Computed values

Compound; Case; Functional; Remark; Specific resistance added to the clean boundary's [fΩ m²]; Specific resistance [fΩ m²]; Mean electron reflection probability [%]; Landauer conductance per area [×10¹⁵ S/m²]
Ni substituting for Al at the Σ7 (321)[-111] symmetric tilt grain boundary in CsCl-type NiAl; 1.09 solute atoms per nm²; r²SCAN + Landauer transport; "this method missed its lab check on pure metals' clean boundaries; may not be converged; the boundary changed form in its last relaxation"; 0.037; 0.776; 44.8; 0.5767
W-decorated Σ13(431)/[-111] STGB in bcc-Mo; occupying Mo lattice sites, 0.99 solutes per nm²; PBEsol + Landauer transport; "the same calculation in r2SCAN missed its lab check on pure metals' clean boundaries; the solute hardly binds there; the solute's site lies off the boundary plane; may not be converged"; 0; 0.770; 48.6; 0.6309